crystal & system & theory & volume [Å³ per atom] \\
\hline
Heusler Co2MnGa & uniaxial [110] strain of +1.6% & r²SCAN & 11.5 \\